{"compound": "amorphous In-Ga-Zn oxide (In:Ga:Zn = 2:1:3)", "system": "O atom (bonded to 2 Ga and 2 Zn; 3.79 Å from the defect) at interstitial H (charge +1; as a hydroxyl; nearest metals Ga at 2.2 Å, Zn at 2.4 Å, Zn at 2.6 Å, Ga at 2.9 Å and In at 2.9 Å)", "method": "HSE06 on r²SCAN geometries", "remark": "such values missed their lab check; a learned potential made the glass", "quadrupole coupling C_Q of ¹⁷O [MHz]": -1.71}
{"compound": "amorphous mixed oxide of indium, gallium and zinc in the atomic proportions 2:3:1", "system": "O atom (bonded to 1 In, 1 Ga and 1 Zn; 2.54 Å from the defect) at an O vacancy holding one H (charge +1; as H on metal; the missing O was bonded to 2 In and 2 Ga; nearest metals Ga at 1.9 Å, Ga at 2.2 Å, In at 2.4 Å, In at 2.4 Å and Zn at 3.5 Å)", "method": "HSE06 on r²SCAN geometries", "remark": "such values missed their lab check; a learned potential made the glass", "quadrupole coupling C_Q of ¹⁷O [MHz]": 2.94}